First-principles data

We ran r2SCAN+rVV10 on the reaction Ru(dmbd)(CO)3 → Ru(dmbd)(CO)2* + CO* (Ru(dmbd)(CO)3 = tricarbonyl(2,3-dimethylbutadiene)ruthenium) on bare TiN(100) (1.16 nm² cell) and found that its Ru–C separation at the saddle point for the bond that breaks is 2.24 angstrom and its lower bound on the magnitude of the imaginary vibrational frequency at the transition state is 125 cm-1.
We ran r2SCAN on an O atom (bonded to 3 In and 1 Zn; 3.68 Å from the defect) at interstitial H (charge -1; as a hydroxyl; nearest metals Ga at 2.2 Å, In at 2.6 Å, In at 2.6 Å, Zn at 2.9 Å and In at 3.4 Å) in InGaZnO₄ quenched into the amorphous state at 270 K ps⁻¹ (remark: not checked against measurements; a learned potential made the glass; it may ionize in a larger cell; metals trap two of the electrons, and in HSE06 such forms are almost never as stable as charge +1; without the cell's charged background, about 0.2 eV higher per unit of positive charge; with the core hole its sign may differ) and found that its initial-state O 1s core-level shift (CLS) from the mean O binding energy in the defect-free film is -0.13 eV and its initial-state chemical shift of the O 1s XPS binding energy from the same atom's defect-free value is 0.01 eV.
When the Al(CH₃)₃* + TaI₅* → Al(CH₃)₃I* + TaI₄* step on the (110) surface of Al₃Ta with Al termination is calculated with optB88-vdW//rev-vdW-DF2 (remark: the same calculation in rev-vdW-DF2 missed its lab check; only an estimate, as no saddle converged; further bonds break past the saddle), the Ea relative to separately adsorbed reactants is 0.41 eV.
When the reaction O-H* + AlMe3 → O-AlMe2* + CH4 (AlMe3 = trimethylaluminium) at a full inhibitor layer of aniline (bound by aniline + OH* → C6H6N* + H2O; 4.5 per nm²) on amorphous Al2O3 with 7.2 OH per nm² (1.11 nm² cell, gas at 10 Pa) is calculated with transition-state theory on ωB97M-V//r2SCAN+rVV10 (remark: not checked against measurements; one patch of a glass that a learned potential made; the slab has a lower form; with estimated vibrations), the log10(net TOF / s⁻¹) at 150 °C, without competing reactions is -8.7, the log10(net TOF / s⁻¹) at 250 °C, without competing reactions is -7.7 and the log10(net TOF / s⁻¹) at 350 °C, without competing reactions is -7.0.
We ran rev-vdW-DF2 on rhombohedral VI3 [R-3] (remark: open d shells are described poorly without a U) and found that its closest I-V contact is 2.747 angstrom.
We ran r2SCAN+rVV10 on Sc-Nb co-doped Pbcn Hf₀.₅Zr₀.₅O₂ (12.5 cat.% Sc, 12.5 cat.% Nb) (zero external stress, random alloy modelled by one Hf₁₂Zr₁₂Sc₄Nb₄O₆₄ SQS) (remark: not checked against measurements) and found that its ΔE vs. Pca2_1 is 57.9 meV per formula unit.
When the aqueous conversion of [WF6(H2O)] (capped trigonal prismatic, singlet) to [WF6(H2O)2] (square antiprismatic, singlet) (balancing H2O in the liquid state) is calculated with ωB97M-V/SMD//B3LYP-D4 with 12 explicit outer waters and a learned potential's vibrations (remark: not checked against measurements; unsure by about 10 kJ/mol; a species often fell apart among outer waters), the standard Gibbs free energy change at 25 °C is 3.0 kJ/mol.
When the reaction Ir(CH2CHCHCH2)Cp(g) + 9 NH3(g) → Ir(s) + 9 HCN(g) + 29/2 H2(g) is calculated with ωB97M(2) with measured sublimation enthalpies (remark: the same calculation in ωB97M-V missed its lab check), the enthalpy of reaction at 298 K is 14.97 eV.
When monoclinic (P21/c) ZrO2 with Ge on 6.25% of the cation sites (clamped to the polar phase's (001) plane at -2% biaxial strain, in its own lowest orientation, one quasi-random Zr30Ge2O64 cell) is calculated with r2SCAN+rVV10, the calculated density is 5.945 g/cc and the effective frequency of the polar phonons is 359 cm-1.
When the etch step (*Ge)2SiF2 + HF(g) → (*Ge)SiF3 + *GeH (HF breaking the Si-Ge back bond; once the site has reacted with 1 F2; Ge in place of three of the site's Si neighbours) on (2×1) Si(100) with F on every dimer atom, one each (in-plane supercell area: 1.18 nm2) is calculated with HSE06-D3(BJ)//r2SCAN+rVV10 with a ωB97M-V cluster correction (remark: r2SCAN+rVV10 missed its lab check on barriers), the barrier height measured from the adsorbed state is 1.33 eV, the ΔETS (relative to the separated reactants) is 1.04 eV, the activation energy of the reverse reaction is 2.13 eV and the Ea,overall (largest rise from any state to a later one) is 1.33 eV.
When gaseous CF2CHO is calculated with ωB97M-V//ωB97X-D3(BJ) (remark: not checked against measurements), the adiabatic ionization energy is 9.16 eV.
We ran G0W0 from r2SCAN + r2SCAN relaxation energies on a Ni interstitial (Niᵢ) in tetragonal BaTiO₃ (remark: the perfect host is probably unstable at 0 K; a lower state may be missing; less sure for a partly filled d or f shell; the host's gap is unsure; not converged with the cell's size; not checked against measurements) and found that its trap level Et − Ev (+2/+3) is 0.60 eV.
We ran r2SCAN on an O atom (bonded to 2 In and 1 Ga; 2.98 Å from the defect) at an O vacancy holding one H (charge +1; as H on metal; the missing O was bonded to 2 In and 2 Zn; nearest metals Zn at 1.8 Å, Zn at 2.0 Å, In at 2.3 Å, In at 2.6 Å and Ga at 3.4 Å) in a-In–Ga–Zn–O with cation ratio In:Ga:Zn = 2:1:1 (remark: not checked against measurements; a learned potential made the glass; without the cell's charged background, about 0.2 eV higher per unit of positive charge; with the core hole its sign may differ) and found that its initial-state O 1s core-level shift (CLS) from the mean O binding energy in the defect-free film is -0.01 eV and its initial-state chemical shift of the O 1s XPS binding energy from the same atom's defect-free value is 0.24 eV.
We ran HSE06 + Boltzmann transport with a constant mean free path on CaPd2As2 [I4/mmm] (r2SCAN structure) (remark: not checked against measurements) and found that its transverse orbital magnetoresistance ratio averaged over three axes for field times mean free path of 100 T nm is 0.46 %, its transverse orbital magnetoresistance ratio averaged over three axes for field times mean free path of 1000 T nm is 19 %, its orbital LMR at B × MFP = 100 T nm (mean of three axes) is 0.20 % and its orbital LMR at B × MFP = 1000 T nm (mean of three axes) is 9.6 %.
We ran CCSD(T)//PBE0-D3(BJ) on the gas-phase reaction Ge(OEt)4 + HF → GeF(OEt)3 + EtOH (remark: not checked against measurements; the barrier from the reactants' complex may be much higher) and found that its single-step enthalpy of the transition state relative to separated reactants at 298 K is 31.9 kJ/mol.
When magnesium-doped Hf₀.₅Zr₀.₅O₂ in the polar Pca2_1 phase, Mg on 3.12% of cation sites with compensating V_O on 1.56% of O sites ((001) growth plane, 0% biaxial strain, disorder represented by a single quasi-random Zr₁₆Hf₁₅MgO₆₃ supercell) is calculated with r2SCAN (remark: not checked against measurements), the average clamped static dielectric constant is 23.5, the static relative permittivity εr along the film normal at constant strain is 25.3, the mean optical dielectric constant is 4.80, the static dielectric constant for E ∥ a (long axis), clamped cell is 20.3, the clamped static relative permittivity along b is 25.1 and the static dielectric tensor component ε33 at fixed strain, with 3 along the polar axis c is 25.3.
When the aqueous cleavage of the Si-C bond of Si(OH)3-CH2OH (a cluster model of a low-k film, as made or after a plasma) by HF (associative pathway, 3 additional explicit waters, etchant concentration 1 mol/L) is calculated with PBE0-D3(BJ)/SMD//B3LYP-D4 (remark: this method missed its lab check), the reactant-complex free energy at 25 °C, referenced to the free reactants is 13.8 kJ/mol, the Gibbs free energy of the first transition state (Si-F bond formation and 3 H transfers) relative to the separated reactants at 25 °C is 60.5 kJ/mol, the ΔG of the adduct intermediate with respect to the separate reactants at 25 °C is 19.6 kJ/mol, the Gibbs free energy of TS2 (Si–C bond cleavage with 4 H transfers) relative to the separated reactants at 25 °C is 147.4 kJ/mol and the Gibbs energy ΔG of the post-reactive complex relative to the reactants at infinite separation (25 °C) is -112.9 kJ/mol.
When the gas-phase reaction Li(OEt) → Li(OH) + C2H4 is calculated with PBE0-D3(BJ) (remark: not checked against measurements), the enthalpy change of the reaction at 298 K is 73.2 kJ/mol and the ΔS of reaction at T = 298 K and p = 1 bar is 137 J/(mol K).
When the decomposition TiHF₃* → TiF₃* + H* over Al-terminated γ-TiAl(110) is calculated with rev-vdW-DF2 (remark: the saddle is mainly another motion than the bond's breaking), the r(Ti···H) of the scissile bond in the transition structure is 2.35 angstrom, the modulus of the imaginary harmonic frequency of the transition structure on a rigid slab is 65 cm-1, the q_Bader(ads) at the TS is -1.82 e and the ΔZPE‡ (forward) is -0.02 eV.
When a free-standing (111) slab, 1.8 nm thick, of cubic Co [Fm3̄m] (9 ML thick) is calculated with RPBE on rescaled PBEsol geometries (remark: a lower magnetic state may have been missed), the DOS at EF is 1.23 states/(eV atom).
We ran ωB97M-V//ωB97X-D3(BJ) on the gas-phase dissociation GaHMeCl⁻ → GaHCl + CH3⁻ (remark: not checked against measurements) and found that its 0 K dissociation energy is 3.67 eV.
When a Ga dangling bond (backed by two As and one O) near the interface of Al2O3 on Ga-terminated GaAs(001) (0.8 Å into the GaAs from interface 1, the upper cation-terminated (001) face of GaAs against Al2O3, total charge 0, reaction: Ga• + H2O → Ga-OH + H) is calculated with HSE06 (remark: one path at one site in one model; the released atom ends up bonded, not free; an end point may not be fully relaxed; more than one step, with one saddle converged; not checked against measurements), the forward energy barrier is 0.76 eV.
When Mg/Si co-doped zinc-blende GaN (16.7% Mg and 16.7% Si, as fractions of cation sites) (zero external stress, random alloy modelled by one Ga₃₂Mg₈Si₈N₄₈ SQS) is calculated with r2SCAN+rVV10 (remark: not checked against measurements), the ΔE relative to wurtzite is -1.7 meV per formula unit.
When Ag migration by the vacancy mechanism in WC [P-6m2] (on W's site, paired with a vacancy of W) is calculated with RPBE on r2SCAN geometries (remark: not checked against measurements), the binding energy of the solute–vacancy pair (positive values mean binding) is 1.05 eV.
When SrRu2Ge2 [I4/mmm] (r2SCAN structure) is calculated with LAK + Boltzmann transport with a constant mean free path (remark: not checked against measurements), the transverse orbital magnetoresistance ratio averaged over three axes for field times mean free path of 100 T nm is 1.0 %, the transverse orbital magnetoresistance ratio averaged over three axes for field times mean free path of 1000 T nm is 35 %, the orbital LMR at B × MFP = 100 T nm (mean of three axes) is 0.14 % and the orbital LMR at B × MFP = 1000 T nm (mean of three axes) is 4.1 %.
When CHC* on Si-terminated t-WSi₂(112) is calculated with optB88-vdW//rev-vdW-DF2 (remark: the same calculation in rev-vdW-DF2 missed its lab check), the formation energy relative to CH₄(g) and H₂(g) is 2.43 eV.
When the dissociation of adsorbed OC(O)CFO into adsorbed CFC(O)O and O on Cu(111) is calculated with RPBE//rev-vdW-DF2 (remark: not checked against measurements), the ΔrE for separately adsorbed species is 2.39 eV.
We ran r2SCAN+rVV10 on t-phase (P42/nmc) HfO₂ with Al dopants on 6.25% of cation sites and both compensating (1.56%) and uncompensated (1.56%) vacancies on the O sublattice (zero external stress, random alloy modelled by one Hf₃₀Al₂O₆₂ SQS) (remark: the tetragonal cell is distorted, and is tetragonal only on average) and found that its calculated density is 10.137 g/cc.
We ran r2SCAN-D4/SMD//B3LYP-D4 on the aqueous cleavage of the In-O bond of InF2(H2O)-OIn(OH)2(H2O) (a cluster model of In2O3) by water (3 further explicit waters, in pure water, hydrolysis) (remark: this method missed its lab check; the metal has fewer neighbors than in many solids, so may react far more easily than its film; the metal may hold too few waters; ωB97M-V's barriers on metals are below measured ones; forms with a further bridge, which can be much lower, were left out) and found that its overall free-energy barrier ΔG‡ (25 °C, largest climb from the reactants or any earlier minimum) is 47.2 kJ/mol and its log10 k (Eyring, per bond, k in s⁻¹, 25 °C, pure water) is 4.5.
We ran PBEsol + dilute-defect thermodynamics with r2SCAN vibrations on Al on the Os site (Al_Os) in cubic OsAl [Pm3̄m] (remark: not checked against measurements; uses lower magnetic states in which it wasn't relaxed) and found that its log₁₀ of the thermal-equilibrium defect concentration per lattice site at 400 °C at exact stoichiometry is -7.2, its log10 of the equilibrium defect concentration per lattice site at 400 °C with 0.2 at.% excess Al is -2.7 and its log10 of the equilibrium defect concentration per lattice site at 400 °C with 0.2 at.% excess Os is -11.8.
We ran ωB97M-V//ωB97X-D3(BJ) on the gas-phase dissociative electron attachment e⁻ + ScCl2(SMe) → ScCl(SMe)⁻ + Cl (remark: not checked against measurements) and found that its thermodynamic energy threshold E_thr at 0 K is 3.99 eV.
When aluminum- and chlorine-doped TiO₂ anatase (1 Al in place of titanium and 1 Cl in place of oxygen in 16 formula units) (lowest-energy configuration found, relaxed to zero stress, space group P1, parent anatase axes with a ≤ b, single domain at 0 K and constant strain) is calculated with PBEsol (remark: the same calculation in r2SCAN+rVV10 missed its lab check; the cell is polar, so this may be a frozen ferroelectric's response), the smallest principal component of the static permittivity tensor is 28.2, the intermediate principal component of the diagonalized static dielectric tensor is 51.5 and the static relative permittivity εr (maximum principal value) is 80.7.